Simulation summary

r2SCAN molecular dynamics run on rearranged form of bare monoclinic HfO2(001), then modified (added HCl: 5.7 per nm²), recoil ejection of HfCl from the surface, kick along the outward normal to the group HfCl as a whole, which has 5 Hf-O and 1 Hf-Cl bonds to the surface and whose Hf lies 2.21 Å below the highest atom, 1.06 nm² cell at 0 K, one trajectory after a recoil of 15.44 eV (remark: may be off, as the trajectory didn't conserve energy well) finished: angle of its flight from the normal (as the HfCl2(OH)2 comes clear) = 27 degrees, kinetic energy of its lateral motion (as the HfCl2(OH)2 comes clear) = 0.24 eV, kinetic energy of its rotation and vibration (as the HfCl2(OH)2 comes clear) = 1.64 eV, kinetic energy of the slab (as the HfCl2(OH)2 comes clear) = 4.76 eV, largest displacement in the slab (as the HfCl2(OH)2 comes clear) = 2.82 Å